Hf_i in amorphous Hf41Si11N48, relaxed from the largest voids, mean over sites; DFT (r2SCAN) (remark: a learned potential made the glass); Hf Bader charge in the transition state for the lowest-barrier migration hop 1.68 e; Bader volume of Hf at the saddle point of the lowest-barrier hop 14.4 Å³; magnetic moment on Hf at the transition state for the lowest-energy-barrier hop 0 Bohr magnetons; distance from Hf to its nearest atom at the easiest hop's saddle 2.08 Å
Hf/1H-WSe2 free-standing monolayer with two adjacent top-face Se monovacancies (one Hf atom), where it lands from above; r²SCAN+rVV10; Bader charge of Hf 1.24 e; Hirshfeld-partitioned spin magnetization on Hf 0.00 Bohr magnetons; total magnetic moment 0.0 Bohr magnetons; closest Hf–W distance 2.69 Å; closest Hf–Se distance 2.87 Å
HfO2(-111) (monoclinic, hydroxylated, 2.3 terminal OH nm⁻² + 2.3 bridging OH nm⁻²), Hf atom (bonded to 10 C and 2 Cl, and to O of the surface) of intact adsorbed HfCp2Cl2, coverage 0.76 per nm²; r²SCAN on r²SCAN+rVV10 geometries; ground-state partial charge on Hf from Bader analysis 2.27 e; Bader charge on Hf in the core-hole state, including the charge of the hole 2.16 e; increase in the adsorbate's Bader electron population with the core hole (an overestimate of the charge transfer) 0.18
AlTi2N [P63/mmc, hexagonal], Hf_Al defect; DFT (r2SCAN); Bader charge on Hf -0.08 e; local magnetic moment on Hf 0 Bohr magnetons; V_rel 5.9 Å³; nearest Hf–Ti separation 2.86 Å; nearest Hf–Al separation 2.98 Å